First-principles data

TiNbSi in Ima2 by RPA@r2SCAN => formation energy referenced to the I4/mcm phases of Ti2Si and Nb2Si -19.14 meV/atom